First-principles data

compound, space group, theory, rms electron velocity at the Fermi level [10⁵ m/s], Drude plasma frequency for E ∥ a [eV], intraband plasma frequency for b-axis polarisation [eV], c-axis plasma frequency [eV]
KBaNb2O5F, P4/mmm, r2SCAN meta-GGA, 6.51, 4.76, 4.76, 0.89